Formula & Symmetry & System & Theory & Remark & Result & measured \\
\hline
UV2O7(SeO3) & P-1 & (10-1) surface & band alignment in G0W0 (on r2SCAN's bands) & - & ionization energy (G0W0) 9.13 eV; E$_{vac}$ − E$_{CBM}$ (G_0W_0) 5.38 eV & - \\
Cs$_{2}$Pt$_{4}$Ge$_{3}$Si & Pnma, No. 62 & - & r2SCAN & - & incompressibility 41 GPa & - \\
CdBeSe2 & I-42d & - & r2SCAN+rVV10 & - & V/N 21.9 Å^3/atom & - \\
Bi$_{2}$SeS$_{2}$(401) surface & C2/m, No. 12 & - & r2SCAN+D4 & - & E$_{surf}$ 0.27 J/m² & - \\
Ca$_{7}$Cd$_{2}$Se$_{3}$S$_{6}$ & P$\bar{3}$m1, No. 164 & - & an optimally tuned hybrid (PBE-based, with a spin-orbit correction) & - & calculated direct–fundamental bandgap difference (optimally tuned hybrid functional) 0.36 eV & - \\
NiCu2Be2 & I4/mmm & (001) surface, slab: large & r2SCAN & - & r²SCAN ΔE$_{ads}$(H) -0.38 eV; CH$_{3}$ adsorption energy (r2SCAN) 0.78 eV; E$_{ads}$(H) − E$_{ads}$(CH$_{3}$) (r²SCAN) -1.16 eV & - \\
TaWAu & P4/nmm, No. 129 & - & PBEsol & - & shear elastic modulus 75 GPa; modulus of elasticity in tension 204 GPa & - \\
Ti$_{8}$Ta$_{4}$PtAu$_{11}$C$_{8}$ & R$\bar{3}$m, No. 166 & - & r2SCAN & - & net magnetization 0.00 Bohr magnetons per atom & - \\
Al$_{8}$V$_{7}$O$_{25}$(BO$_{3}$) & P1, No. 1 & - & HSE06 & - & ρ 3.40 g/cm³; energy relative to competing phases 86 meV per atom & - \\
Zr5In7Ga5Sn3 & F222 & (101) surface & LDA & - & work function φ 4.32 eV & - \\
Mg$_{20}$Sb$_{13}$ & C2/m, No. 12 & - & r2SCAN+rVV10 & - & V/N 28.7 Å^3/atom & - \\
Fe$_{8}$AuAl & P4/mmm, No. 123 & - & r2SCAN & the magnetic order is undecided & net magnetization 2.12 Bohr magnetons per atom & - \\
TlReTcO$_{8}$ & P$\bar{1}$, No. 2 & - & r2SCAN+rVV10 & - & shear elastic modulus 11 GPa; modulus of elasticity in tension 26 GPa & - \\
Ta$_{2}$Ag$_{2}$Al$_{2}$C(0001) surface & R$\bar{3}$m, No. 166 & - & r2SCAN & - & adsorption energy of the undissociated H$_{2}$O molecule with the r²SCAN meta-GGA -0.28 eV & - \\
Cu$_{9}$O$_{10}$ & P$\bar{1}$, No. 2 & - & r2SCAN+U+rVV10 & - & ρ 6.12 g/cm³; energy relative to competing phases 69 meV per atom & - \\
LuPa$_{3}$N$_{4}$ & Cmmm, No. 65 & - & r2SCAN & - & ρ 13.14 g/cm³; energy relative to competing phases 42 meV per atom; E$_{coh}$ per atom 7.14 eV atom⁻¹; density of states at the Fermi energy 0.54 per eV per atom & - \\
As$_{4}$O$_{6}$ & I$\bar{4}$3m, No. 217 & - & r2SCAN+rVV10 & - & incompressibility 7 GPa & As4O6 (amorphous): bulk modulus = 10.9 GPa \\
ZrCo2Si2 & I4/mmm & - & r2SCAN & - & signed spin polarisation of the current (majority +, minority −) 0.00 %; minimum directional plasma frequency 3.76 eV; max. eigenvalue of the ω$_{p}$ tensor 5.58 eV; resistivity–mean free path product 12.9 10⁻¹⁶ Ω m²; best-axis resistivity scaling figure of merit ρ$_{0}$ × λ 8.7 10⁻¹⁶ Ω m²; ρλ figure of merit along the least favorable axis 17.0 10⁻¹⁶ Ω m² & - \\
Nb$_{3}$Mo$_{2}$Si$_{3}$C & P6$_{3}$/mcm, No. 193 & - & r2SCAN & - & ρ 7.46 g/cm³; energy relative to competing phases -14 meV per atom; E$_{coh}$ per atom 6.41 eV atom⁻¹; density of states at the Fermi energy 0.66 per eV per atom & - \\
Pd$_{7}$PtIn$_{2}$Al$_{2}$(100) surface & Pm, No. 6 & - & r2SCAN+rVV10 & - & E$_{surf}$ 1.77 J/m² & - \\
CoGaSn & F$\bar{4}$3m, No. 216 & - & r2SCAN & - & formation enthalpy 0.00 eV atom⁻¹ & - \\
LaYCu$_{4}$ & Immm, No. 71 & - & r2SCAN & - & ρ 6.88 g/cm³; E$_{coh}$ per atom 4.15 eV atom⁻¹; density of states at the Fermi energy 0.535 per eV per atom & - \\
HfPt$_{2}$(110) surface & I4/mmm, No. 139 & - & r2SCAN & - & work function φ 4.45 eV & - \\
2H-Ge$_{0.5}$Si$_{0.5}$(11$\bar{2}$0) surface & - & - & r2SCAN+rVV10 & - & E$_{surf}$ 1.37 J/m² & - \\
MgAl$_{2}$Te$_{4}$(114) surface & I$\bar{4}$2m, No. 121 & - & r2SCAN+rVV10 & perhaps lowered by a distortion & E$_{surf}$ 0.52 J/m² & - \\
Ca2ZnAlO3(PO4) & P21 & - & r2SCAN & - & V/N 12.9 Å^3/atom & - \\
Ni$_{6}$Pd$_{5}$Ge$_{6}$ & Cmm2, No. 35 & - & r2SCAN & - & ρ 9.16 g/cm³; energy relative to competing phases 39 meV per atom; E$_{coh}$ per atom 4.59 eV atom⁻¹; density of states at the Fermi energy 0.17 per eV per atom & - \\
Bi$_{12}$PdTa$_{3}$O$_{27}$F & P1, No. 1 & - & HSE06 & - & formation enthalpy -1.55 eV atom⁻¹ & - \\
Th$_{2}$ZrN$_{4}$ & Pbam, No. 55 & - & r2SCAN & - & ρ 9.52 g/cm³; energy relative to competing phases 58 meV per atom; E$_{coh}$ per atom 7.03 eV atom⁻¹ & - \\
Bi$_{2}$HgO$_{4}$ & P2$_{1}$/c, No. 14 & ion: O, by: vacancy, directions: 1 & a search for hops corrected in HSE06 (with a learned potential, which alone relaxed some or all structures) & - & HSE06 migration energy for vacancy-mediated O diffusion along the most favorable pathway 0.02 eV & - \\
CsMg4P3 & P4/mmm & - & HSE06 & - & calculated band gap E$_{g}$ 2.05 eV & - \\
CuIn$_{15}$Si$_{7}$O$_{36}$(SO$_{4}$) & Pm, No. 6 & - & r2SCANh & - & formation enthalpy -2.10 eV atom⁻¹ & - \\